FeSbS [P2_1/c, monoclinic]
functional: r2SCAN
low-frequency dielectric constant: 33.8

Ba2ZnWO6 [Fm-3m]
functional: r2SCAN
low-frequency dielectric constant: 32.0
experiment: static permittivity 28.1 (ceramic, at 8 GHz, sintered at 1340 C)

GeSiS3 [P2_1/c, monoclinic]
functional: r²SCAN and r²SCAN+rVV10
low-frequency dielectric constant: 10.8

AgAuAl2Te4 [I-42m, tetragonal]
functional: r²SCAN and r²SCAN+rVV10
low-frequency dielectric constant: 11.3

melilite-type Gd2Be2GeO7
functional: r²SCAN and HSE06
low-frequency dielectric constant: 12.2

Mg14CoMnO16 [P4/mmm]
functional: r²SCAN+U and HSE06
low-frequency dielectric constant: 10.5

Sr5Ti5O13 [P-1]
functional: PBEsol+U
low-frequency dielectric constant: 66.3

zinc silicate-IV
functional: r2SCAN
low-frequency dielectric constant: 8.1
experiment: Zn2SiO4 (willemite): static permittivity 6.6 (ceramic, millimeter-wave frequency)